{"compound": "ordered Ta5Si0.5Ge0.5", "space_group": "C2/m", "method": "rev-vdW-DF2", "remark": "doubtful: it includes the strain energy of another functional's geometry", "ΔE_mix vs. Cmmm Ta5Ge and Cmmm Ta5Si [meV/atom]": 1.222}